According to optB88-vdW, B21 W5 (P63/m) (remark: in the model cell's axes, which needn't be the real crystal's) has an elastic constant C11 of 599 GPa, an elastic constant C12 of 108 GPa, an elastic constant C13 of 145 GPa, an elastic constant C33 of 515 GPa, an elastic constant C44 of 249 GPa and an elastic constant C66 of 245 GPa.